[rev-vdW-DF2] bilayer of BiTeCl (Te-Bi-Cl from the bottom) on BiTeCl (Cl-Bi-Te from the bottom) midway between AcB CbA and AcB AcB stacking, stacking notation starts at the bottom, capitals mark anions (remark: not checked against measurements; sensitive to the choice of valence shells): ΔE vs. AcB CbA stacking = 14.74 meV per unit cell, distance from the top atomic plane of the lower layer to the bottom atomic plane of the upper layer = 3.340 Å
[DFT (LDA)] bilayer of SnSSe (S-Sn-Se from the bottom) on SnSSe (Se-Sn-S from the bottom) in AcB BaC stacking, stacking notation starts at the bottom, capitals mark anions (remark: not checked against measurements): ΔE vs. AcB CbA stacking = 60.42 meV per unit cell, distance from the top atomic plane of the lower layer to the bottom atomic plane of the upper layer = 3.613 Å